B20 cobalt monosilicide (No. 198), [001], [110] shear strain component = +1.5% | PBE | lowest optical phonon at the zone centre (negative if imaginary) 187.7 cm⁻¹
niobium subcarbide (Nb2C) (No. 164), (0001) plane strained biaxially by -0.5% | r2SCAN | lowest optical phonon at the zone centre (negative if imaginary) 155.7 cm⁻¹
PbSi2CGe2 (P3m1), +1.6% biaxial strain in the (0001) plane | rVV10 | lattice constant a 3.329 Å | lattice constant c 12.64 Å | density 5.759 g/cm³ | mean distance to the nearest neighbour 2.297 Å | shortest distance from Ge to its first shell of neighbours 2.403 Å | longest distance from Ge to its first shell of neighbours 2.514 Å
vanadium dichloride (VCl2) (No. 12), (001) plane strained biaxially by +0.75% | optB88-vdW | net moment 0.00 μB/atom
CaC2-type barium acetylide | PBE | lattice constant a 4.393 Å | lattice constant c 7.252 Å | density 3.830 g/cm³ | mean distance to the nearest neighbour 1.841 Å | shortest distance from Ba to another atom 2.994 Å; vs measured: a = 4.4, c = 7.06 Å (C11 type), density = 3.9 g/cm³ (X-ray density)
ZrTe2, sheet | PBE | ionization energy 5.63 eV
Zn2STe (R3m), +2.25% uniaxial strain along [0001], other dimensions held | PBE | lowest optical phonon at the zone centre (negative if imaginary) 55.41 cm⁻¹
Sn5Si9 (No. 160) | PET-OMAD-S (machine-learned potential) | elastic constant C44 28.42 GPa
CuSnAl2S5 (No. 156) | LDA | computed band gap 0.00 eV
Sc2AlN3 (No. 164), -0.8% [0001] uniaxial strain | CHGNet 0.3.0+D3(BJ) (machine-learned potential) | energy relative to the unstrained cell 0.574 meV/atom | uniaxial stress, positive in tension -2.302 GPa
Pb6SeS2Te3 (No. 157) | HSE06 | computed smallest direct gap 1.448 eV
PbFCl-type calcium hydride bromide, (001) plane strained biaxially by +1% | r²SCAN+D3(BJ) (remark: without LO-TO splitting) | top optical phonon 1036 cm-1